First-principles data

Task: estimate the LAK result for a Ta vacancy in a stack of monoclinic HfO2(001) between TaN(001) electrodes (electrode termination layer at interface 1, bonded to 4 N and 1 O atoms, sheet density 7.5×10¹³/cm²) (remark: one site in one model; includes another atom's leaving its site; includes a wider rearrangement of the stack; not checked against measurements).
Answer: formation energy at the electrode's Fermi level (against bcc Ta) -1.20 eV

Q: What does DFT-HSE06 give for an O vacancy in a stack of amorphous SiO2 sandwiched between W(110) electrodes, with an excess of 1.8 O per nm² (8.0 angstrom from the electrode's outer atomic plane at interface no. 2, inside non-crystalline SiO2, bonding partners 2 Si, 8.8×10¹³ per square centimetre) (remark: one site in one model; includes a wider rearrangement of the stack; not checked against measurements)?
A: The defect formation energy for electrons exchanged with the electrode Fermi level, with respect to O2 molecules is 5.70 eV, the energy change on transferring O from this site to an interstitial site within the gate metal (negative if favorable) is 6.56 eV and the ΔE for O transfer from this site to the nearest interface (negative = exothermic) is 1.90 eV.

Task: estimate the DFT-PBEsol result for Ti substituting for Al in a stack of amorphous Al2O3 sandwiched between Mo(110) electrodes, with 6.2 nm⁻² of excess O (at interface 1, 2.3 Å from the electrode's outer plane, bonded to 5 O, 8.9×10¹³ per cm²) (remark: one site in one model; includes another atom's leaving its site; includes a wider rearrangement of the stack; not checked against measurements).
Answer: formation energy at the electrode's Fermi level (against hcp Ti and fcc Al) -0.35 eV

Task: estimate the DFT-HSE06 result for interstitial H in a stack of monoclinic HfO2(010) between W(110) electrodes with 5.6 more O per nm² (N = 9.4×10¹³ cm⁻², 1.3 Å from the electrode's outermost plane at interface 1) (remark: one site in one model; not checked against measurements).
Answer: defect formation energy for electrons exchanged with the electrode Fermi level, with respect to H2 molecules -0.62 eV

Q: What does LAK give for interstitial F in a stack of amorphous HfO2 between TiN(001) electrodes with 5.2 extra O per nm² (N = 8.6×10¹³ cm⁻², 2.5 Å from the electrode's outermost plane at interface 1) (remark: one site in one model; includes a wider rearrangement of the stack; not checked against measurements)?
A: The defect formation energy for electrons exchanged with the electrode Fermi level, with respect to F2 molecules is -2.76 eV.

Task: estimate the LAK result for Si substituting for Zr in an orthorhombic Hf0.5Zr0.5O2 capacitor with TiN(111) electrodes and 5.6 additional O atoms per nm² (6-fold O-coordinated site in o-Hf0.5Zr0.5O2, 3.2 Å from the outer electrode plane at interface 2, 6.3×10¹³ cm⁻²) (remark: one site in one model; not checked against measurements).
Answer: formation energy E_f with E_F set by the electrode (Si and hcp Zr references) 2.55 eV

Task: estimate the DFT-HSE06 result for La_Si in the TiN(001)/a-SiO2/TiN(001) stack with 1.7 excess O per nm² (9.8 angstrom from the electrode's outer atomic plane at interface no. 2, inside non-crystalline SiO2, bonding partners 4 O, 8.6×10¹³ per square centimetre) (remark: one site in one model; includes another atom's leaving its site; includes a wider rearrangement of the stack; a hybrid's energy for a metal is a doubtful reference; not checked against measurements).
Answer: formation energy at the electrode's Fermi level (against double hcp La and Si) -0.89 eV

Q: What does LAK give for an O vacancy in a stack of amorphous HfO2 and amorphous SiO2 between TiN(001) electrodes with 1.7 more O per nm² (2.0 Å from the electrode's outer plane at interface 2 (with the amorphous SiO2), at a site bonded to 1 Si + 1 Ti, 8.6×10¹³ per cm²) (remark: one site in one model; not checked against measurements)?
A: The defect formation energy for electrons exchanged with the electrode Fermi level, with respect to O2 molecules is 5.65 eV, the energy change on transferring O from this site to an interstitial site within the gate metal (negative if favorable) is 7.38 eV, the ΔE_scav for O from this site into a N vacancy already present in the electrode (< 0 favourable) is 1.17 eV and the ΔE for O transfer from this site to the nearest interface (negative = exothermic) is 2.89 eV.

Task: estimate the DFT-PBEsol result for N on O's site in a stack of orthorhombic Hf0.5Zr0.5O2 between W(001) electrodes with 6.0 more O per nm² (electrode termination layer at interface 1, bonded to 1 W and 2 Zr atoms, sheet density 7.5×10¹³/cm²) (remark: one site in one model; the defect moves or rebonds away from this site; includes another atom's leaving its site; includes a wider rearrangement of the stack; not checked against measurements).
Answer: defect formation energy at the electrode Fermi level, referenced to N2 and O2 molecules 1.89 eV

Task: estimate the DFT-r2SCAN result for F replacing O in the TiN(001)/m-ZrO2(010)/TiN(001) MIM stack (interface #1, 2.0 Å from the electrode's outermost atomic layer, first shell of 1 Ti and 2 Zr, 9.2×10¹³/cm²) (remark: one site in one model; not checked against measurements).
Answer: defect formation energy at the electrode Fermi level, referenced to F2 and O2 molecules 0.56 eV

Task: estimate the LAK result for a V_O in an m-HfO2(010) stack with Mo(110) electrodes on both sides and 5.6 excess O/nm² (interface #2, 1.7 Å from the electrode's outermost atomic layer, first shell of 2 Hf and 2 Mo, 9.4×10¹³/cm²) (remark: one site in one model; not checked against measurements).
Answer: defect formation energy for electrons exchanged with the electrode Fermi level, with respect to O2 molecules 4.38 eV, energy change on transferring O from this site to an interstitial site within the gate metal (negative if favorable) 3.72 eV and ΔE for O transfer from this site to the nearest interface (negative = exothermic) 0.58 eV

Q: What does LAK give for interstitial H in a stack of monoclinic HfO2(001) between TaC(001) electrodes (9.1 Å from the electrode's outer plane at interface 1, in the monoclinic HfO2, 7.5×10¹³ per cm²) (remark: one site in one model; only one void was searched; not checked against measurements)?
A: The defect formation energy for electrons exchanged with the electrode Fermi level, with respect to H2 molecules is 0.60 eV.

Q: What does DFT-r2SCAN give for H replacing O in the Ru(0001) / a-SiO2 / Ru(0001) stack with 1.1 O atoms per nm² in excess (interface #1, 1.3 Å from the electrode's outermost atomic layer, first shell of 1 Ru and 1 Si, 10.5×10¹³/cm²) (remark: one site in one model; the defect moves or rebonds away from this site; not checked against measurements)?
A: The defect formation energy at the electrode Fermi level, referenced to H2 and O2 molecules is 2.96 eV.

Q: What does DFT-HSE06 give for interstitial oxygen in a stack of amorphous HfO2 sandwiched between Ru(0001) electrodes (N = 10.5×10¹³ cm⁻², 1.5 Å from the electrode's outermost plane at interface 2) (remark: one site in one model; run without spin; not checked against measurements)?
A: The defect formation energy for electrons exchanged with the electrode Fermi level, with respect to O2 molecules is -3.05 eV.

Task: estimate the DFT-r2SCAN result for substitutional N_O in the Ti3AlC(001)-electrode/a-HfO2/Ti3AlC(001)-electrode stack (8.8 angstrom from the electrode's outer atomic plane at interface no. 1, inside non-crystalline HfO2, bonding partners 3 Hf, 7.2×10¹³ per square centimetre) (remark: one site in one model; includes a wider rearrangement of the stack; not checked against measurements).
Answer: defect formation energy at the electrode Fermi level, referenced to N2 and O2 molecules 3.05 eV

Q: What does DFT-PBEsol give for W on Al's site in a stack of amorphous Al2O3 between W(110) electrodes with 6.2 more O per nm² (2.4 Å from the electrode's outer plane at interface 1, at a site bonded to 4 O, 8.8×10¹³ per cm²) (remark: one site in one model; includes another atom's leaving its site; not checked against measurements)?
A: The formation energy at the electrode's Fermi level (against bcc W and fcc Al) is 4.99 eV.